First-principles data

r²SCAN predicts that a complex of Mg on the Ga site and S on the O site in beta-Ga2O3 (charge +1, on the Ga site with 6 O at 1.94 to 2.07 Å and the O site with 3 Ga at 1.84 to 1.94 Å) (remark: such values missed their lab check) has an initial-state chemical shift of the oxygen 1s binding energy, referenced to the perfect lattice, for the atom with the higher value of 2 distinct kinds lying 3.1 Å from the centre of the defect of 0.33 eV, an O 1s binding energy shift relative to defect-free bulk in the initial-state approximation (single atom 3.3 Å from the defect centre) of -0.24 eV, an O 1s binding energy shift relative to defect-free bulk in the initial-state approximation (single atom 3.9 Å from the defect centre) of 0.53 eV, an O 1s binding energy shift relative to defect-free bulk in the initial-state approximation (single atom 5.3 Å from the defect centre) of 0.57 eV, an O 1s binding energy shift relative to defect-free bulk in the initial-state approximation (single atom 5.5 Å from the defect centre) of 0.76 eV and an O 1s binding energy shift relative to defect-free bulk in the initial-state approximation (single atom 6.3 Å from the defect centre) of 0.55 eV.

r²SCAN predicts that a complex of F on the O site and La on the Hf site in baddeleyite-type HfO2 (charge -2, on the O site with 3 Hf at 2.04 to 2.14 Å) (remark: such values missed their lab check) has an initial-state O 1s ΔBE referenced to the defect-free host (1 atom, distance to defect center 3.1 Å, algebraic minimum over 2 nonequivalent sites at that distance) of -0.73 eV, an initial-state chemical shift of the oxygen 1s binding energy, referenced to the perfect lattice, for the atom with the higher value of 2 distinct kinds lying 3.1 Å from the centre of the defect of -0.24 eV, an O 1s binding energy shift relative to defect-free bulk in the initial-state approximation (single atom 3.6 Å from the defect centre) of -0.62 eV, an initial-state O 1s ΔBE referenced to the defect-free host (1 atom, distance to defect center 3.8 Å, algebraic minimum over 2 nonequivalent sites at that distance) of -0.54 eV and an initial-state chemical shift of the oxygen 1s binding energy, referenced to the perfect lattice, for the atom with the higher value of 2 distinct kinds lying 3.8 Å from the centre of the defect of -0.27 eV.

r²SCAN gives a complex of W on the Hf site and Y on the Zr site in ZrHfO4 (Pc) (polar orthorhombic phase, Hf and Zr in alternate (001) planes, charge +1) (remark: such values missed their lab check) an initial-state O 1s ΔBE referenced to the defect-free host (1 atom, distance to defect center 3.1 Å, algebraic minimum over 2 nonequivalent sites at that distance) of -0.18 eV, an initial-state chemical shift of the oxygen 1s binding energy, referenced to the perfect lattice, for the atom with the higher value of 2 distinct kinds lying 3.1 Å from the centre of the defect of 0.29 eV, an O 1s binding energy shift relative to defect-free bulk in the initial-state approximation (single atom 3.3 Å from the defect centre) of -0.13 eV, an O 1s binding energy shift relative to defect-free bulk in the initial-state approximation (single atom 3.5 Å from the defect centre) of 0.22 eV, an O 1s binding energy shift relative to defect-free bulk in the initial-state approximation (single atom 3.6 Å from the defect centre) of 0.24 eV and an O 1s binding energy shift relative to defect-free bulk in the initial-state approximation (single atom 3.7 Å from the defect centre) of 0.37 eV.